Calculated properties

crystal & symmetry & case & method & remark & result \\
\hline
Cu1 Nb1 Rh2 & P4/mmm, #123 & - & GGA-PBEsol & - & elastic constant C13 206.2 GPa; elastic constant C33 354.0 GPa; elastic constant C44 133.5 GPa; Poisson's ratio (Hill average) 0.307; longitudinal speed of sound in a polycrystal 6.000 km/s; transverse speed of sound in a polycrystal 3.169 km/s \\
As2 Mg2 O8 Sr1 & R$\bar{3}$, #148 & - & r²SCAN & without LO-TO splitting & top optical phonon 915 cm-1 \\
Heusler YPd$_{2}$Sn & - & at 5 GPa & GGA-PBEsol & - & density of states within about 0.2 eV of the Fermi level 0.505 states/eV per atom; mean Fermi velocity 5.053 10⁵ m/s; Drude plasma energy (mean over directions) 4.355 eV; resistivity times mean free path, ρλ (mean over directions) 14.45 10⁻¹⁶ Ω m² \\
O1 P1 Y1 Zn1 & R$\bar{3}$m, #166 & - & r²SCAN-L & - & calculated band gap 1.47 eV \\